{"formula": "γ-K2CO3", "xc": "r2SCAN", "elastic constant C44 [GPa]": 11.9, "elastic constant C55 [GPa]": 15.9, "elastic constant C66 [GPa]": 24.2, "elastic constant C15 [GPa]": -16.3, "elastic constant C25 [GPa]": -0.5, "elastic constant C35 [GPa]": -4.8}
{"formula": "Tl2Co(H2P2O7)2·2H2O", "sg": "P-1, no. 2", "xc": "r2SCAN+U", "elastic constant C24 [GPa]": 3.1, "elastic constant C25 [GPa]": 2.2, "elastic constant C26 [GPa]": -1.9, "elastic constant C34 [GPa]": 5.3, "elastic constant C35 [GPa]": 3.5, "elastic constant C36 [GPa]": 0.3}
{"formula": "Ca2LaY", "sg": "P4mm, no. 99", "xc": "r2SCAN", "elastic constant C11 [GPa]": 50.6, "elastic constant C12 [GPa]": 1.0, "elastic constant C13 [GPa]": 18.4, "elastic constant C33 [GPa]": 33.5, "elastic constant C44 [GPa]": 20.3, "elastic constant C66 [GPa]": 7.8}
{"formula": "orthorhombic PbHfO3", "sg": "Pbam, no. 55", "xc": "r2SCAN", "elastic constant C44 [GPa]": 77.9, "elastic constant C55 [GPa]": 69.9, "elastic constant C66 [GPa]": 85.6}
{"formula": "Cs2WO4", "sg": "Pnma, no. 62", "xc": "r2SCAN", "elastic constant C44 [GPa]": 1.1, "elastic constant C55 [GPa]": 11.4, "elastic constant C66 [GPa]": 8.3}
{"formula": "SrMg11Pt", "sg": "C2/m, no. 12", "xc": "r2SCAN", "elastic constant C44 [GPa]": 38.6, "elastic constant C55 [GPa]": 23.0, "elastic constant C66 [GPa]": 11.9, "elastic constant C15 [GPa]": 4.0, "elastic constant C25 [GPa]": -6.3, "elastic constant C35 [GPa]": -2.5}
{"formula": "C9H16O5S", "sg": "P21, no. 4", "xc": "r2SCAN+rVV10", "elastic constant C11 [GPa]": 21.0, "elastic constant C12 [GPa]": 8.9, "elastic constant C13 [GPa]": 10.1, "elastic constant C22 [GPa]": 22.8, "elastic constant C23 [GPa]": 11.7, "elastic constant C33 [GPa]": 33.1}
{"formula": "Ag3PtF8", "sg": "C222", "xc": "r2SCAN", "remark": "elastically unstable", "elastic constant C11 [GPa]": 21.6, "elastic constant C12 [GPa]": 15.2, "elastic constant C13 [GPa]": 21.5, "elastic constant C22 [GPa]": 29.1, "elastic constant C23 [GPa]": 26.9, "elastic constant C33 [GPa]": 81.4}
{"formula": "LaCu4Ga", "sg": "Cmmm, no. 65", "xc": "r2SCAN", "elastic constant C11 [GPa]": 153, "elastic constant C12 [GPa]": 73.6, "elastic constant C13 [GPa]": 86.3, "elastic constant C22 [GPa]": 158, "elastic constant C23 [GPa]": 79.8, "elastic constant C33 [GPa]": 165}
{"formula": "Cs2KAsO4", "sg": "P21/m, no. 11", "xc": "r2SCAN", "elastic constant C44 [GPa]": 12.5, "elastic constant C55 [GPa]": 13.8, "elastic constant C66 [GPa]": 7.1, "elastic constant C15 [GPa]": 2.8, "elastic constant C25 [GPa]": 1.4, "elastic constant C35 [GPa]": 6.3}
{"formula": "C13H9F2NO", "sg": "P-1", "xc": "r2SCAN+rVV10", "elastic constant C44 [GPa]": 7.1, "elastic constant C55 [GPa]": 10.0, "elastic constant C66 [GPa]": 9.6, "elastic constant C14 [GPa]": 0.8, "elastic constant C15 [GPa]": -1.4, "elastic constant C16 [GPa]": 1.0}
{"formula": "MgIrPdAl", "sg": "F-43m", "xc": "r2SCAN", "elastic constant C11 [GPa]": 200, "elastic constant C12 [GPa]": 156, "elastic constant C44 [GPa]": 99.3}
{"formula": "CaZn3Ge2", "sg": "C2/m", "xc": "r2SCAN", "elastic constant C46 [GPa]": -2.3}
{"formula": "Pd3Se4", "sg": "Fd-3m, no. 227", "xc": "r2SCAN", "elastic constant C11 [GPa]": 114, "elastic constant C12 [GPa]": 87.3, "elastic constant C44 [GPa]": 18.5}
{"formula": "CrVS4", "sg": "P-6m2, no. 187", "xc": "r2SCAN+rVV10", "elastic constant C11 [GPa]": 170, "elastic constant C12 [GPa]": 41.5, "elastic constant C13 [GPa]": 9.0, "elastic constant C33 [GPa]": 44.6, "elastic constant C44 [GPa]": 11.1}
{"formula": "ZrS2I2", "sg": "P-1, no. 2", "xc": "r2SCAN+rVV10", "elastic constant C11 [GPa]": 57.4, "elastic constant C12 [GPa]": 14.1, "elastic constant C13 [GPa]": 6.1, "elastic constant C22 [GPa]": 52.3, "elastic constant C23 [GPa]": 6.9, "elastic constant C33 [GPa]": 22.3}